EAM (force field) predicts that TiTaW2 in P-3m1 (-1% uniaxial strain along [11-20]) has an E_strain of 1.413 meV per atom and an axial stress under uniaxial loading (tensile positive) of -2.699 GPa.
SevenNet-0 (machine-learned potential) predicts that CdMn3Te4 in R3m, rhombohedral (under biaxial strain of +1.6% in the (0001) plane) has an E_strain of 2.608 meV per atom and an avg. in-plane stress (+ = tension) of 0.813 GPa.
PET-OMAD-S (machine-learned potential) predicts that BeMg3Hg3S7 in R3m, rhombohedral (under biaxial strain of +0.5% in the (0001) plane) has an E_strain of 0.297 meV per atom and an avg. in-plane stress (+ = tension) of 0.423 GPa.
PBE+D3(BJ) predicts that Nb4SSe7 in P3m1, trigonal (under biaxial strain of -1% in the (0001) plane) has an E_strain of 3.008 meV per atom and an avg. in-plane stress (+ = tension) of -2.042 GPa.
AM05 gives SnGeO4 in Cmmm, orthorhombic (+1% uniaxial deformation along [100]) an E_strain of 1.048 meV per atom and an axial stress under uniaxial loading (tensile positive) of 3.026 GPa.
DFT-LDA predicts that Ge3Si in P-4m2, tetragonal ((100) biaxial strain, ε_∥ = -3%, ε_⊥ = 0) has an E_strain of 25.76 meV per atom and an avg. in-plane stress (+ = tension) of -6.907 GPa.
r²SCAN predicts that Sn2Ge3S2Te3 in Cm, monoclinic (-1.6% uniaxial deformation along [010]) has an E_strain of 1.259 meV per atom and an axial stress under uniaxial loading (tensile positive) of -0.905 GPa.
PBE+D3(BJ) gives AlB5N6 in P-62m, hexagonal (under biaxial strain of +4.5% in the (0001) plane) an E_strain of 104.1 meV per atom and an avg. in-plane stress (+ = tension) of 36.08 GPa.
GGA-PBE gives In2PAs in Pmn2_1, orthorhombic ([100] axis strained by +1%, remaining dimensions unchanged) an E_strain of 0.609 meV per atom and an axial stress under uniaxial loading (tensile positive) of 0.921 GPa.
rVV10 gives ZnPbO2 in P4mm, tetragonal (+2% uniaxial deformation along [100]) an E_strain of 0.078 meV per atom and an axial stress under uniaxial loading (tensile positive) of -0.004 GPa.
GGA-PBEsol gives SiO2 in P2_13, cubic (+1.2% uniaxial deformation along [110]) an E_strain of 0.054 meV per atom and an axial stress under uniaxial loading (tensile positive) of 0.683 GPa.
GGA-PBE gives GaAl3O6 in R3, rhombohedral (under biaxial strain of -2.4% in the (0001) plane) an E_strain of 18.23 meV per atom and an avg. in-plane stress (+ = tension) of -13.50 GPa.
PET-OMat-S (machine-learned potential) gives Sc2AlN3 in Immm, orthorhombic (under biaxial strain of +0.5% in the (001) plane) an E_strain of 0.781 meV per atom and an avg. in-plane stress (+ = tension) of 2.356 GPa.
GGA-PBE predicts that trigonal Te in P3_121, trigonal (-1.5% uniaxial deformation along [11-20]) has an E_strain of 0.548 meV per atom and an axial stress under uniaxial loading (tensile positive) of -0.337 GPa.
GFN1-xTB (tight binding) gives a sheet of MoS2 (-0.8% biaxial strain in its plane) an E_strain of 1.358 meV per atom and a mean normal membrane stress (tension positive) of -0.891 N/m.
r²SCAN predicts that KCaCO3F in P-6m2, hexagonal (under biaxial strain of +1% in the (0001) plane) has an E_strain of 0.799 meV per atom and an avg. in-plane stress (+ = tension) of 1.274 GPa.